WPt12Al3 in P4/mmm; TM; electronic DOS in a window of about ±0.4 eV centered on the Fermi energy 0.517 states/eV per atom
NbSi4C5 in P3m1; DFT-HSE06; electronic DOS in a window of about ±0.4 eV centered on the Fermi energy 0.173 states/eV per atom
Sr4Zn in I4/mmm, neutral O interstitial, 25-atom cell; DFT-PBEsol; electronic DOS in a window of about ±0.4 eV centered on the Fermi energy 1.016 states/eV per atom
Zr₄Ru in I4/m, #87, neutral Ru monovacancy (V_{Ru}), 25-atom simulation cell; DFT (LDA); electronic DOS in a window of about ±0.4 eV centered on the Fermi energy 1.139 states/eV per atom